Q: What does rev-vdW-DF2 give for the elementary step TaCl5* → TaCl4* + Cl* on the Cl-precovered (7.9 per nm²) Si-terminated TaSi2(10-12) surface (slab area 1.53 × 10⁻¹⁴ cm² per cell) (remark: the layer has a lower arrangement that the search missed; the saddle has no imaginary mode on a rigid slab; the surface itself rearranges; counts from the reactant's rearranged layer; the top may be too high, as its layer is in a higher form than the reactant's; may include a further rebuilding of the surface)?
A: The Ta-Cl separation at the saddle point for the dissociating bond is 3.37 Å, the net Bader charge of the adsorbate at the transition state is -0.43 e and the ZPE correction to the forward barrier is -0.01 eV.